Calculations on CaH₄NaRb (I4mm) with HSE06 hybrid DFT yield a calculated Eg^dir of 4.172 eV. With DD-r2SCANH, we obtain for AsCdP₃Sn₂Zn (P1) (+2% biaxial strain in the (001) plane, other dimensions held) a calculated Eg^dir of 0.922 eV. Calculations on Nb₂O₆Pb (C2/m) (+3% biaxial strain in the (001) plane, other dimensions held) with GGA-PBEsol yield a calculated Eg^dir of 2.814 eV. With HSE06 hybrid DFT, we obtain for Cd3ZnTe3S (Pmm2) (+1% uniaxial strain along [001]) a calculated Eg^dir of 1.251 eV, a strain energy Es of 0.285 meV/atom and a longitudinal stress in uniaxial tension (+) or compression (−) of 0.299 GPa. With mBJ, we obtain for Rb2AgRhF6 (Fm-3m) (on the lattice of Cs2AgRhF6) a calculated Eg^dir of 3.332 eV. Calculations on BaCaSe2 (P63/mmc) with DD-RSH-CAM yield a calculated Eg^dir of 3.764 eV. With HSE06 hybrid DFT, we obtain for Ge₇Si (P4̄m2) (-3% uniaxial strain along [110]) a calculated Eg^dir of 1.009 eV, a strain energy Es of 6.865 meV/atom and a longitudinal stress in uniaxial tension (+) or compression (−) of -3.181 GPa. Calculations on BaNbO₆Sb (Cm) with r2SCAN meta-GGA yield a calculated Eg^dir of 3.546 eV.